DFT results

Compound & Symmetry & System & Theory & E$_{surf}$ [J m-2] \\
\hline
C15 TaV2 & Fd-3m & (210) surface & r2SCAN & 2.99 \\
(001)-oriented GaIn$_{2}$P$_{3}$ surface & #119 & - & r2SCAN & 0.97 \\
(312)-oriented Hf$_{2}$Si surface & #140 & - & LDA & 2.51 \\
(11$\bar{2}$1)-oriented Ga$_{2}$CoZr$_{6}$ surface & #189 & - & r2SCAN & 1.75 \\